Within MVS, tetragonal La-Ni-Zn-Tl compound La₂Ni₄ZnTl₃ (P-4m2, #115) is found to have a density of states within about 0.2 eV of the Fermi level of 0.894 states/eV per atom.